Q: What does r²SCAN+D3(BJ) give for a neutral Se-on-S antisite in HfTiS2Se2 in P2/m (24-atom cell)?
A: The near-Fermi-level density of states (DOS, window half-width ≈ 0.4 eV) is 0.132 states/eV per atom.

Task: estimate the HSE12 result for a neutral missing nitrogen atom (v_N) (site 2 of 4) in NbW₂AlN₄ in Pm (32-site supercell).
Answer: near-Fermi-level density of states (DOS, window half-width ≈ 0.4 eV) 0.172 states/eV per atom

Task: estimate the SCAN+rVV10 result for a gold dopant on a silicon site (Au_Si) in L12 Ni₃Si (dopant: Au, 25%).
Answer: near-Fermi-level density of states (DOS, window half-width ≈ 0.4 eV) 0.780 states/eV per atom, spin polarisation in the vicinity of the Fermi level -36.51 %, net magnetic moment of the simulation cell (spin only) 2.646 Bohr magnetons and maximum local spin moment 0.240 Bohr magnetons

Q: What does HSE06 give for a neutral tin antisite on the scandium site (Sn_Sc) (14-fold site) in Sc₄RuRh₂Sn in R3̄m (32-site supercell)?
A: The near-Fermi-level density of states (DOS, window half-width ≈ 0.4 eV) is 0.355 states/eV per atom.